Simulation summary

monoclinic ZrO2 in P21/c, N on O's site next to interstitial H, charge +1, spin 1/2, on the O site with 3 Zr at a mean 2.09 Å, about C1 symmetry, nucleus: Zr with 6 O at 2.05 to 2.23 Å and 1 N at 2.37 Å, 2.37 Å from the atom with the most spin by PBEsol on HSE06 geometries (remark: this charge is never the stable one; the isotropic part is numerically unsure by about 3 MHz; the isotropic part lacks core polarization) → ⁹¹Zr isotropic hyperfine coupling constant -1.66 MHz